DFT results

Within r2SCAN, PtGeS [Pca21] is found to have a static dielectric constant of 20.8.
LuMoN<sub>3</sub> [Pna2<sub>1</sub>] was studied in r2SCAN+rVV10, where its static dielectric constant equals 41.5.